First-principles data

At the rev-vdW-DF2 level, the band of the Si-H stretch of SiH2 bonded to two O (the higher in wavenumber of 2 such; one mode per cell) at the reacting site after the step O-H* + O-SiH2(NHtBu)* → (O)2SiH2* + tBuNH2 (earlier: SiH2(NHtBu)2 binds at O-H and loses NHtBu as tBuNH2) on amorphous InGaZnO4 with 6.9 OH per nm² (1.2 nm² cell) (remark: such values missed their lab check in r2SCAN+rVV10; one small patch, and a learned potential made the glass; the product may have lower forms) shows a band position (harmonic approximation) of 2147 cm^-1. At the DFT-PBEsol level, the Σ7 (21-30)[0001] symmetric tilt grain boundary in hcp Ru (pulled along its normal at 0 K with the lateral lattice held, 54-site bicrystal 4.3 Å across at its narrowest with boundaries 12 Å apart, 450 eV cutoff, strain counted from the clean bicrystal's length, tension positive) (remark: not fully relaxed) shows a normal stress under 14.25% tensile strain of 22.8 GPa and a normal stress under 15% tensile strain of 22.2 GPa.